DFT results

bare TiN(100) surface, bis(ethylcyclopentadienyl)ruthenium adsorbed on a full inhibitor layer of methanethiol (bound by MeSH → CH3S* + ½ H2; 6.2 per nm²), in-plane cell area 1.78 nm² by r2SCAN+rVV10 -> nearest-neighbour distance from the molecule's H to inhibitor S 2.82 Å, Δz of the precursor's Ru from the undisturbed layer's top heavy atom, positive above it 2.8 Å, net charge of the adsorbed molecule by Bader charge analysis 0.00 e
amorphous Ga-Zn oxide (Ga:Zn = 2:1), O atom (bonded to 4 Ga; to 2 Ga without the defect; 3.82 Å from the defect) at an O vacancy holding two H (charge 0; as two H on metals; the missing O was bonded to 3 Ga; nearest metals Ga at 1.6 Å, Ga at 2.2 Å, Ga at 3.1 Å, Zn at 3.2 Å and Ga at 3.3 Å) by DFT-r2SCAN (remark: such values missed their lab check; a learned potential made the glass) -> NQCC C_Q for ¹⁷O 3.48 MHz, EFG tensor asymmetry 0.67
aqueous [Cu(C5H7O2)(H2O)] complex, T-shaped, singlet, ligand bound by 2 carbonyl O; ligand, in any protonation state: acetylacetonate by B3LYP-D4/C-PCM with 12 explicit outer waters -> mean bond length from Cu to the ligand's carbonyl O 2.033 Å, average Cu–OH₂ bond length 1.954 Å, number of hydrogen bonds accepted from the solute by outer-shell water molecules 2, count of accepted hydrogen bonds from outer-sphere water 5
fragmentation of ScH into scandium and hydrogen atoms in the vapor phase by ωB97M-V//ωB97X-D3(BJ) (remark: not checked against measurements; a ground state's spin is unsure; spin-contaminated) -> bond strength (BDE, 0 K) 2.28 eV